When neutral interstitial carbon in V6RhPd (Pm-3, #200) (32-atom cell, μi = μi(pure element)) is calculated with DFT-LDA (remark: doubtful: it includes the strain energy of another functional's geometry), the defect formation enthalpy ΔHf is 0.79 eV.
When a neutral In-on-As antisite in rock-salt InAs (Fm-3m) (32-atom cell) is calculated with HISS, the DOS within ~0.4 eV of EF is 0.341 states/eV per atom.
We ran DFT (PBEsol) on the neutral calcium vacancy in CaIr2Ge2 (I4/mmm, #139) (25-atom simulation cell) and found that its DOS within ~0.4 eV of EF is 0.346 states/eV per atom.
When delafossite RhPdO2 is calculated with WC, the DOS within ~0.4 eV of EF is 0.300 states/eV per atom.